Computed values

TiNi2 [No. 63] / r²SCAN+rVV10 / computed band gap 0.00 eV
Hg2Cd3S4Se [R3m] / r²SCAN+D4 / volume 26.0 Å³/atom
LaAg3Zn2 [No. 191], cell parameters taken from LaPt3Zn2 / HSE06 / computed band gap 0.00 eV
TiRhCoZn [No. 216], under 20 GPa pressure / LDA / density of states N(E) averaged over approximately EF ± 0.2 eV 0.173 states/eV per atom / average Fermi velocity 4.072 10⁵ m/s
AgSbSn [No. 38] / SCAN+rVV10 (remark: doubtful: it includes the strain energy of another functional's geometry) / heat of formation 0.12 eV atom⁻¹
Ag2GaBSSe3 [No. 1], biaxial ε∥ = -1%, (001) plane / PBEsol / strain energy 0.925 meV per atom / mean biaxial stress (tension positive) -0.732 GPa
NbW4Mo [No. 38] / HSE12s+SOC / density of states N(E) averaged over approximately EF ± 0.4 eV 0.326 states/eV per atom
Sn4CdS3Se2 [I4mm] / vdW-DF-cx / heat of formation -0.63 eV atom⁻¹